Calculated properties

HfSeTe, sheet by GGA-PBE => work function 4.8 eV
GeBiSbS4, isolated sheet, 2L, θ = 180°, S atop Ge by GGA-PBEsol (remark: doubtful) => work function 5.9 eV
SnSeTe, isolated sheet, bilayer, parallel stacking, Te over Se by DFT-LDA (remark: doubtful) => work function 5.6 eV
HfSTe, isolated sheet, 2L, θ = 180°, Te atop Hf by PBE+D3(BJ) (remark: doubtful) => work function 4.8 eV
ZrTiBr2, isolated sheet by DFT-LDA (remark: doubtful) => work function 4.4 eV
IrO2, isolated sheet by rev-vdW-DF2 => work function 6.6 eV
TaSe2, isolated sheet, double layer, interlayer rotation 180°, Se–Se eclipsed across the interface by DFT-LDA => work function 5.7 eV
VS2, isolated sheet, double layer, interlayer rotation 180°, S–S eclipsed across the interface by r²SCAN => work function 5.6 eV
NbSe2, isolated sheet, double layer, interlayer rotation 180°, Se–Se eclipsed across the interface by PBE+D3(BJ) => work function 5.5 eV
MoSTe, isolated sheet, bilayer, 180° twist, S above a hollow site by optB88-vdW (remark: doubtful) => work function 3.6 eV
C, isolated sheet by SCAN (remark: doubtful) => work function 4.2 eV
SiTe2, sheet, two layers, parallel, Te over Si by DFT-LDA => work function 5.0 eV